DFT results

Compound; Symmetry; System; Theory; Energy relative to the unstrained cell [meV/atom]; Mean in-plane stress, positive in tension [GPa]
Pb6S5Se; No. 164; (0001) plane strained biaxially by -1.2%; PET-OMat-S (machine-learned potential); 1.592; -0.776